Computed values

At the DFT-r2SCAN level, a SrPd₂Al(010) slab (Pmmn) (13.8 Å slab) shows an E_vac − EF of 3.57 eV.
At the DFT-r2SCAN level, a (100) slab of Sc₄FeCo₃ (around 9 Å thick, {110} surface in the parent cubic setting, substitutional Ir on the outermost Co sites) (remark: doubtful) shows an E_vac − EF of 4.22 eV.